DFT results

Calculations on KTaO3 (R-3) with rSCAN yield a reciprocal of the direction-averaged inverse hole effective mass of 2.236 m_e.